With DFT-r2SCAN, we obtain for the Σ77 (8-23)[11-2] symmetric tilt grain boundary in CsCl-type NiAl (remark: not checked against measurements) a work of separation (W_sep) of 3.71 J m⁻².
Calculations on the Σ65 (11 3 0)[001] symmetric tilt grain boundary in bcc Ta with RPBE (remark: not checked against measurements) yield a work of separation (W_sep) of 3.40 J m⁻².
Calculations on the β-Sn (411) twin GB with RPBE (remark: not checked against measurements) yield a work of separation (W_sep) of 0.48 J m⁻².
Calculations on the Σ11 (995)/(-3 -3 13)[1-10] asymmetric tilt grain boundary in diamond-cubic Si with DFT-r2SCAN (remark: not checked against measurements; may not be converged) yield a work of separation (W_sep) of 2.66 J m⁻².
With DFT-r2SCAN, we obtain for the Σ55 (756)[11-2] symmetric tilt grain boundary in fcc Rh (remark: not checked against measurements) a work of separation (W_sep) of 3.67 J m⁻².
Calculations on the (224̄5) twin boundary of WC-structured TaN with RPBE (remark: not checked against measurements; a lower structure may exist; the cut leaves faces that lie above the crystal's plain ones) yield a work of separation (W_sep) of 3.05 J m⁻².
With RPBE, we obtain for the fcc Al Σ25(534)[112̄] STGB (remark: not checked against measurements) a work of separation (W_sep) of 1.21 J m⁻².
Calculations on the Σ51 (772)[1-10] symmetric tilt grain boundary in bcc W with DFT-PBEsol (remark: not checked against measurements) yield a work of separation (W_sep) of 5.09 J m⁻².
Calculations on [11̄00] symmetric tilt grain boundary with (112̄4) boundary plane in hcp Zr with DFT-PBEsol (remark: not checked against measurements; a lower structure may exist; the work of separation may be too high; may not be converged; may depend on the cell's size; the boundary is a wide layer) yield a work of separation (W_sep) of 3.46 J m⁻².
Calculations on the [11̄0] asymmetric tilt boundary Σ9 (5 5 11)/(1 1 13) in fcc-Cu with DFT-PBEsol (remark: not checked against measurements; may depend on the cell's size) yield a work of separation (W_sep) of 3.15 J m⁻².
With DFT-r2SCAN, we obtain for Σ3 (110)/(114)[11̄0] ATGB in fcc Ag (remark: not checked against measurements) a work of separation (W_sep) of 1.85 J m⁻².
Calculations on the (321) twin boundary in θ-CuAl2 with DFT-PBEsol (remark: not checked against measurements) yield a work of separation (W_sep) of 2.44 J m⁻².
Calculations on the Σ13 (320)[001] symmetric tilt grain boundary in rock-salt ZrN with RPBE (remark: not checked against measurements) yield a work of separation (W_sep) of 1.65 J m⁻².
Calculations on the Σ29 (423)[11-2] symmetric tilt grain boundary in CsCl-type IrAl with DFT-PBEsol (remark: not checked against measurements) yield a work of separation (W_sep) of 3.58 J m⁻².
Calculations on the Ir/S/Ir sandwich with fcc (111) leads and an S coverage of 6.9 atoms/nm² (listed from the bottom up, close-packed rows parallel, the two leads twinned) with DFT-r2SCAN (remark: this method missed its lab check; an idealized interface; the parted faces rebuild) yield a work of separation at the weakest cut of 2.34 J m⁻².
Calculations on the (213̄2) twin boundary of hexagonal close-packed Hf with RPBE (remark: not checked against measurements; may depend on the cell's size; the boundary is a wide layer) yield a work of separation (W_sep) of 2.69 J m⁻².
With RPBE, we obtain for the Σ11 (113)[1-10] symmetric tilt grain boundary in CsCl-type RhAl (remark: not checked against measurements) a work of separation (W_sep) of 2.78 J m⁻².
Calculations on Cl at 6.9 atoms per nm² sandwiched between hcp Ru(101̄0) leads (stack order bottom → top, close-packed rows ∥) with DFT-r2SCAN (remark: this method missed its lab check; an idealized interface; it has moments that may be an artifact) yield a work of separation at the weakest cut of 1.78 J m⁻².
Calculations on the (213̄2) twin boundary of hexagonal close-packed Re with DFT-r2SCAN (remark: not checked against measurements) yield a work of separation (W_sep) of 5.93 J m⁻².
With DFT-PBEsol, we obtain for the Σ7 (21-30) twin boundary in WC-type MoP (remark: not checked against measurements) a work of separation (W_sep) of 4.27 J m⁻².
With DFT-r2SCAN, we obtain for the Σ49 (853)[-111] symmetric tilt grain boundary in bcc Mo (remark: not checked against measurements) a work of separation (W_sep) of 4.53 J m⁻².
With DFT-PBEsol, we obtain for the Σ7 (321)[-111] symmetric tilt grain boundary in bcc Fe (remark: not checked against measurements; the boundary has opposed moments; the cleaved cell has opposed moments) a work of separation (W_sep) of 4.61 J m⁻².
Calculations on the Σ19 (331)[1-10] symmetric tilt grain boundary in L12 Al3Sc with RPBE (remark: not checked against measurements) yield a work of separation (W_sep) of 1.65 J m⁻².
Calculations on the Σ3 (111)[1-10] symmetric tilt grain boundary in rock-salt TiC with DFT-PBEsol (remark: not checked against measurements) yield a work of separation (W_sep) of 9.85 J m⁻².
Calculations on the MnP-type NiSi(010) / N (3.5 atoms/nm²) / MnP-type NiSi(010) stack (stack order bottom → top, close-packed rows ∥) with RPBE (remark: the same calculation in r2SCAN missed its lab check; an idealized interface; the parted faces rebuild) yield a work of separation at the weakest cut of 2.08 J m⁻².
With DFT-r2SCAN, we obtain for the (334)[1-10] symmetric tilt grain boundary in C11b MoSi2 (remark: not checked against measurements) a work of separation (W_sep) of 2.94 J m⁻².
With DFT-r2SCAN, we obtain for the Σ13 (510)[001] symmetric tilt grain boundary in fluorite CoSi2 (remark: not checked against measurements; may include another fault beside the boundary; a lower structure may exist; may depend on the cell's size) a work of separation (W_sep) of 3.49 J m⁻².
With DFT-PBEsol, we obtain for the (202̄3) twin–matrix interface in WC-type WC (remark: not checked against measurements) a work of separation (W_sep) of 6.04 J m⁻².
With DFT-PBEsol, we obtain for the (101)[010] symmetrical tilt grain boundary in TiO₂ with the rutile structure (remark: not checked against measurements; may depend on the cell's size; a lower structure may exist) a work of separation (W_sep) of 2.27 J m⁻².
With DFT-r2SCAN, we obtain for the Mo-terminated A15 Mo3Al(001) / 8.2 F atoms per nm² / AlMo2-terminated A15 Mo3Al(001) junction (stack order bottom → top, close-packed rows ∥) (remark: this method missed its lab check; an idealized interface; it has moments that may be an artifact; a lower structure may exist) a work of separation at the weakest cut of 2.13 J m⁻².
Calculations on the (321) twin boundary in rutile SnO2 with DFT-HSE06 (remark: not checked against measurements) yield a work of separation (W_sep) of 1.82 J m⁻².
Calculations on the C54 TiSi₂(001)/TiSi₂(001) interface with 6.8 C atoms/nm² (bottom-to-top sequence, in-plane close-packed directions aligned, indexed with a < b < c) with DFT-PBEsol (remark: the same calculation in r2SCAN missed its lab check; an idealized interface; a lower structure may exist) yield a work of separation at the weakest cut of 2.46 J m⁻².